Calculations on Cu$_2$In [I4/mmm] with DFT (r2SCAN) yield a density of electronic states g(E) within roughly 0.2 eV on either side of the Fermi level of 0.214 states/eV per atom, a ⟨v$_F$⟩ of 12.55 10⁵ m/s, a free-carrier plasma energy averaged over all directions of 8.202 eV, an ω$_p$ (basal plane) of 8.784 eV, a Drude plasma energy ħω_p along the c axis of 6.893 eV and a direction-averaged ρλ of 9.912 10⁻¹⁶ Ω m².

With hybrid DFT (HSE06), we obtain for LaSnN [P4/nmm] (lattice parameters set to LaSnO values) a density of electronic states g(E) within roughly 0.2 eV on either side of the Fermi level of 0.685 states/eV per atom.

Calculations on TaRh2Al [Fm-3m] with DFT (PBEsol) yield a density of electronic states g(E) within roughly 0.2 eV on either side of the Fermi level of 1.060 states/eV per atom and a ⟨v$_F$⟩ of 2.516 10⁵ m/s.

With DFT (PBEsol), we obtain for Sc$_2$Te [I4/mmm] (under biaxial strain of -3% in the (001) plane) a density of electronic states g(E) within roughly 0.2 eV on either side of the Fermi level of 0.810 states/eV per atom, an energy relative to the unstrained structure of 18.20 meV per atom and a half-trace of the in-plane stress tensor (compression negative) of -4.789 GPa.